We ran DD-RSH-CAM on iridium at the indium position in ordered In0.25Al0.75As (P-43m) (ordered alloy) and found that its nearest-neighbor Ir-As distance (charge state -1) is 2.45 Å, its displacement of Ir from the lattice site in charge state -1 is 0.00 Å, its nearest-neighbor Ir-As distance (charge state -2) is 2.41 Å and its displacement of Ir from the lattice site in charge state -2 is 0.21 Å.